Calculated properties

hydroxylated monoclinic ZrO2(-111), with 4.5 bridging OH per nm², surface Zr atom (bonded to 6 O, and to N of the adsorbate; 1.1 Å below the adsorbate-free surface's top heavy atom) beside intact adsorbed Zr(NMe2)4, coverage 0.75 per nm² by PBEsol ΔSCF on r²SCAN+rVV10 geometries (remark: its lab check passed, but had no case like this; a bond of the surface opens; less sure for a transition metal in a compound) -> XPS chemical shift of Zr 3d5/2 from the substrate component 0.21 eV